When the etch step (*N)3Si(NH2) + HF(g) + H2O(g) → (*N)2SiF(NH2) + *NH + H2O(g) (HF breaking the Si-N back bond, with H2O as the proton's relay) on NH2/NH-terminated β-Si3N4(10-10) (4.5 NH2/nm², 4.5 NH/nm²) (in-plane cell area of 1.32 nm²) is calculated with r2SCAN+rVV10, the calculated E_gap (thin slab, incl. surface states, before reaction) is 4.13 eV and the calculated thin-slab E_gap incl. surface states after reaction and desorption of any volatile product is 4.23 eV.